Computed values

Calculations on V4Ir6AlIn (I4/mmm) with HISS (remark: doubtful: the cell and its end members may not have kept one structure) yield an E_mix (ref. V2Ir3Al and V2Ir3In, both P4/mmm) of 49.98 meV per atom.